Relaxed structures from a DFT study of one Si atom on free-standing graphene with a 21.8° tilt boundary of pentagons and heptagons

They can include metastable forms, forms that only their symmetry keeps from distorting, and reference structures, such as a clean host or a free molecule. Many lattices were held, and may come from another functional. Learned potentials proposed many of the starting structures, and made any amorphous part.

A sheet (96 C and 1 Si atoms), relaxed in r2SCAN+rVV10:
97
Lattice="13.0581 0 0 0 19.3566 0 0 0 14" pbc="T T F"
C 2.328 8.574 5.914
C 8.858 8.572 5.921
C 0.975 8.959 5.919
C 7.505 8.958 5.925
C 3.18 9.678 5.89
C 4.569 9.678 5.93
C 9.711 9.678 5.898
C 11.097 9.678 5.933
C 0.975 10.397 5.901
C 7.505 10.398 5.908
C 2.328 10.782 5.886
C 8.858 10.784 5.894
C 5.123 11.062 5.946
C 11.652 11.064 5.948
C 6.517 11.389 5.945
C 13.046 11.388 5.943
C 2.815 12.054 5.937
C 9.344 12.056 5.942
C 0.462 6.597 6.043
C 6.992 6.595 6.043
C 4.229 7.162 6.016
C 10.759 7.16 6.018
C 2.815 7.303 5.992
C 9.344 7.301 5.995
C 6.517 7.968 5.982
C 13.046 7.969 5.98
C 5.123 8.295 5.977
C 11.652 8.293 5.978
C 4.229 12.196 5.962
C 10.759 12.198 5.966
C 0.462 12.761 5.982
C 6.992 12.763 5.983
C 1.858 13.087 5.988
C 8.386 13.089 5.99
C 4.688 13.543 6.016
C 11.218 13.544 6.021
C 6.073 13.839 6.031
C 12.603 13.836 6.034
C 3.751 4.747 6.141
C 10.281 4.744 6.146
C 2.335 4.949 6.131
C 8.859 4.941 6.132
C 6.073 5.519 6.1
C 12.603 5.523 6.104
C 4.688 5.815 6.085
C 11.218 5.814 6.089
C 1.859 6.271 6.056
C 8.386 6.269 6.056
C 2.334 14.41 6.055
C 8.859 14.417 6.058
C 3.751 14.612 6.065
C 10.281 14.614 6.072
C 0.013 15.188 6.102
C 6.534 15.192 6.094
C 1.397 15.483 6.114
C 7.92 15.486 6.112
C 4.223 15.939 6.138
C 1.862 2.533 6.239
C 8.379 2.523 6.244
C 5.616 3.091 6.213
C 12.158 3.09 6.236
C 4.223 3.419 6.208
C 10.75 3.418 6.224
C 1.397 3.876 6.184
C 7.92 3.872 6.181
C 0.013 4.17 6.173
C 6.534 4.167 6.164
C 10.75 15.94 6.155
C 5.616 16.268 6.151
C 12.158 16.268 6.174
C 1.862 16.825 6.183
C 8.379 16.834 6.189
C 3.269 16.971 6.202
C 9.787 16.956 6.22
C 6.082 17.642 6.214
C 12.652 17.618 6.247
C 0.964 17.963 6.235
C 7.48 17.98 6.226
C 1.517 0 6.281
C 2.898 0 6.306
C 8.003 0 6.277
C 9.418 -0.001 6.333
C 5.098 0.729 6.292
C 11.649 0.724 6.35
C 3.754 1.109 6.308
C 10.274 1.115 6.332
C 0.964 1.394 6.267
C 7.48 1.377 6.257
C 6.082 1.715 6.253
C 12.652 1.739 6.287
C 3.269 2.386 6.259
C 9.787 2.402 6.277
C 3.754 18.247 6.278
C 10.274 18.241 6.302
C 5.098 18.627 6.273
C 11.649 18.631 6.331
Si 10.762 19.335 8.114

A sheet (96 C and 1 Si atoms, net moment 1 μB), relaxed in r2SCAN+rVV10:
97
Lattice="13.0581 0 0 0 19.3566 0 0 0 14" pbc="T T F"
C 2.805 7.301 5.834
C 9.332 7.3 5.841
C 13.037 7.967 5.824
C 5.112 8.292 5.85
C 11.64 8.292 5.828
C 2.32 8.572 5.763
C 8.847 8.572 5.775
C 0.964 8.959 5.771
C 7.492 8.959 5.797
C 3.171 9.678 5.764
C 4.558 9.678 5.819
C 9.699 9.679 5.763
C 11.086 9.679 5.8
C 0.965 10.399 5.78
C 7.492 10.399 5.805
C 2.317 10.786 5.779
C 8.845 10.787 5.787
C 11.641 11.067 5.84
C 13.035 11.392 5.842
C 12.592 5.516 5.946
C 4.679 5.808 5.948
C 11.205 5.807 5.933
C 1.847 6.266 5.894
C 8.376 6.264 5.912
C 0.452 6.593 5.88
C 6.982 6.591 5.906
C 4.219 7.158 5.872
C 10.747 7.157 5.861
C 6.507 7.965 5.852
C 5.113 11.065 5.871
C 6.505 11.392 5.876
C 2.803 12.056 5.871
C 9.331 12.058 5.866
C 4.219 12.2 5.914
C 10.746 12.202 5.882
C 0.452 12.762 5.913
C 6.979 12.765 5.948
C 1.846 13.091 5.941
C -0.001 4.165 6.034
C 3.743 4.74 6.01
C 10.271 4.738 6.009
C 2.321 4.942 5.986
C 8.849 4.937 6.003
C 6.064 5.513 5.973
C 8.373 13.093 5.953
C 4.679 13.546 6.011
C 11.204 13.55 5.961
C 6.062 13.841 6.032
C 12.589 13.84 5.977
C 5.609 3.085 6.144
C 12.138 3.089 6.13
C 4.215 3.414 6.118
C 10.742 3.411 6.121
C 1.384 3.874 6.058
C 7.915 3.865 6.086
C 6.528 4.159 6.062
C 2.323 14.413 6.058
C 8.844 14.418 6.058
C 3.74 14.617 6.093
C 10.266 14.621 6.058
C 6.527 15.196 6.13
C 13.053 15.187 6.068
C 1.387 15.487 6.132
C 7.911 15.492 6.149
C 0.951 1.401 6.231
C 6.081 1.709 6.241
C 12.613 1.727 6.241
C 3.258 2.385 6.207
C 9.789 2.38 6.237
C 1.846 2.529 6.164
C 8.376 2.517 6.199
C 4.214 15.94 6.214
C 10.732 15.941 6.184
C 5.609 16.27 6.225
C 12.126 16.251 6.159
C 1.503 0.029 6.327
C 5.095 0.726 6.334
C 3.742 1.114 6.332
C 7.482 1.379 6.263
C 1.857 16.815 6.277
C 8.369 16.84 6.272
C 3.257 16.972 6.317
C 6.079 17.644 6.304
C 12.606 17.619 6.26
C 7.473 17.977 6.315
C 2.89 0.011 6.387
C 8.026 0.001 6.362
C 11.63 0.744 6.392
C 10.277 1.109 6.398
C 9.781 16.983 6.353
C 0.946 17.976 6.362
C 3.742 18.252 6.406
C 5.087 18.633 6.375
C 9.423 -0.002 6.485
C 10.256 18.246 6.557
C 11.644 18.649 6.583
Si 12.788 18.12 8.237

A sheet (96 C and 1 Si atoms), relaxed in r2SCAN+rVV10:
97
Lattice="13.0581 0 0 0 19.3566 0 0 0 14" pbc="T T F"
C 2.344 8.622 5.592
C 0.982 9 5.626
C 2.845 7.355 5.691
C 13.052 8.016 5.707
C 3.181 9.732 5.702
C 9.679 9.709 5.747
C 1.891 6.333 5.759
C 0.485 6.653 5.757
C 4.255 7.187 5.83
C 10.758 7.183 5.849
C 11.645 8.324 5.781
C 8.841 8.594 5.765
C 7.488 8.977 5.836
C 11.069 9.704 5.796
C 0.966 10.432 5.765
C 2.318 10.831 5.812
C 8.815 10.815 5.832
C 2.388 5.026 5.925
C 12.624 5.59 5.906
C 11.225 5.835 5.949
C 9.341 7.321 5.857
C 6.522 7.98 5.915
C 5.127 8.324 5.879
C 4.56 9.719 5.87
C 7.465 10.428 5.882
C 11.616 11.077 5.949
C 3.81 4.766 6.023
C 4.734 5.829 5.965
C 8.404 6.275 5.999
C 7.013 6.6 5.995
C 13.02 11.385 5.989
C 9.288 12.079 6.034
C 1.45 4.007 6.08
C 0.05 4.275 6.079
C 10.299 4.752 6.132
C 6.115 5.512 6.079
C 5.09 11.1 6.076
C 6.481 11.417 6.075
C 2.786 12.071 6.142
C 10.706 12.2 6.104
C 8.886 4.946 6.159
C 4.194 12.227 6.248
C 8.323 13.1 6.249
C 12.185 3.237 6.34
C 4.297 3.439 6.268
C 7.987 3.852 6.342
C 6.598 4.149 6.265
C 0.426 12.719 6.304
C 6.934 12.789 6.254
C 1.945 2.727 6.376
C 5.682 3.075 6.395
C 10.78 3.434 6.355
C 1.82 13.058 6.409
C 11.15 13.505 6.44
C 3.329 2.45 6.476
C 4.637 13.571 6.523
C 6.021 13.862 6.502
C 8.778 14.402 6.533
C 9.894 2.337 6.647
C 8.465 2.497 6.593
C 12.545 13.732 6.59
C 1.052 1.74 6.728
C 6.137 1.683 6.665
C 12.688 1.971 6.662
C 10.186 14.549 6.669
C 6.471 15.217 6.717
C 7.866 15.49 6.741
C 3.748 1.175 6.831
C 7.566 1.365 6.771
C 2.282 14.334 6.806
C 3.698 14.614 6.815
C 5.094 0.736 6.877
C 11.868 0.916 7.025
C 10.449 1.078 7.041
C 5.553 16.288 6.961
C 8.346 16.82 7.025
C 8.148 -0.002 7.081
C 12.996 14.975 7.088
C 4.142 15.959 7.072
C 6.041 17.674 7.055
C 7.477 17.986 7.057
C 5.017 18.656 7.137
C 2.83 0.162 7.218
C 1.332 15.297 7.201
C 10.626 15.778 7.181
C 1.478 0.522 7.27
C 9.735 16.891 7.354
C 3.163 16.97 7.403
C 3.625 18.307 7.362
C 9.562 19.334 7.366
C 12.001 15.892 7.469
C 1.755 16.6 7.633
C 10.262 18.128 7.806
Si 13.03 19.066 7.911
C 12.423 17.016 8.16
C 0.745 17.407 8.196
C 11.534 18.107 8.408
